MoFeNi2P2 (molybdenum iron nickel phosphide) [Amm2, no. 38], (001)-plane biaxial strain: +1% | DFT (PBEsol) | density of states N(E) averaged over approximately EF ± 0.4 eV 0.661 states/eV per atom | electron spin polarization in an energy window around EF -30.63 % | largest local spin magnetic moment μ_spin 1.897 μB | elastic strain energy 2.210 meV atom⁻¹ | average in-plane normal stress (+ tensile, − compressive) 3.260 GPa
CuPdOSe [Cm] | DFT-LDA | density of states N(E) averaged over approximately EF ± 0.4 eV 0.596 states/eV per atom
ordered TiGe0.5Si1.5 [P2/c, no. 13], (001)-plane biaxial strain: -1% | DFT-LDA | density of states N(E) averaged over approximately EF ± 0.4 eV 0.355 states/eV per atom
ordered Zr0.5Ti0.5Cu [P4mm, no. 99] | DFT (PBE) | density of states N(E) averaged over approximately EF ± 0.4 eV 1.107 states/eV per atom | electron spin polarization in an energy window around EF 0.06 % | largest local spin magnetic moment μ_spin 0.682 μB